Calculated properties

| Formula | Case | Theory | Remark | Result |
|---|---|---|---|---|
| fluorinated bixbyite Y2O3(111) at 9.3 F/nm² | etch step *YF3 + HF(g) → *YF3-F + H (on 1 O), where F is shared with Y (HF splitting its H-F bond), computational cell spanning 1.94 nm² in the surface plane | r2SCAN+rVV10 | the surface has many forms, and lower ones may exist | Y-F distance at the transition state (a bond that the reaction forms) 2.75 Å; F-H distance at the transition state (a bond that the reaction breaks) 0.96 Å |
| non-crystalline In–Ga–Zn oxide with [In]:[Ga]:[Zn] = 4:1:1 | O atom (neighbours Zn at 1.93 Å (which has 4 O), In at 2.11 Å (6 O), In at 2.15 Å (5 O), In at 2.53 Å (4 O); 3.1 Å from the defect) at an O vacancy (charge 0; the missing O was bonded to 4 In; nearest metals In at 1.8 Å, In at 2.1 Å, In at 2.2 Å, In at 2.8 Å and In at 3.5 Å) | r2SCAN with half a core hole | such values missed their lab check; a learned potential made the glass; includes a lasting rearrangement of the glass | shift of the onset of the O K-edge absorption (relative to the same atom without the defect) -1.04 eV; shift of the centroid of the O K-edge absorption (relative to the same atom without the defect) -0.31 eV |
| thermal ALD of Mo on Mo(111) from MoOCl4, then NH3 | doses: 10 Pa for 2 s then 100 Pa for 10 s, with 5 s purges | a mean-field microkinetic model on rev-vdW-DF2 (worse than guessing on published processes) | this model missed its lab check; saturation is unsure, as dense layers rebuild the surface; etching; that may be false, as this functional puts deposition too far uphill | net Mo growth per cycle (400 °C) -8.6 atoms/nm² |
| 3C-SiC (space group F-43m) doped with 1.5×10²¹ cm⁻³ Cd occupying 3.12% of the C sites | neutral dopants arranged periodically, fixed undoped r2SCAN cell, without spin-orbit interaction | r²SCAN | not checked against measurements; its carriers are neither clearly free nor bound | shift on doping of the lowest level into which the conduction band edge splits (minority spin) -0.125 eV; spectral weight of the lowest level into which the conduction band edge splits (minority spin) 27 %; shift on doping of the second-lowest level into which the conduction band edge splits (minority spin) 0.243 eV; spectral weight of the second-lowest level into which the conduction band edge splits (minority spin) 63 % |